Computed values

We ran rVV10 on Mo4S5Se3 (Pm) (Pm ordered phase, 35% dissimilar pairs) (remark: doubtful: it includes the strain energy of another functional's geometry) and found that its energy relative to the Pm ordering with 50% unlike pairs is 6.259 meV atom⁻¹.
We ran LDA on BAlSbAs (Pmc21) (Pm ordered phase, 67% dissimilar pairs) (remark: doubtful: it includes the strain energy of another functional's geometry) and found that its energy relative to the Pm ordering with 50% unlike pairs is -28.11 meV atom⁻¹.